Within r2SCAN+U, MgFeScO4 (space group P4122) is found to have an enthalpy of formation of -2.86 eV atom⁻¹.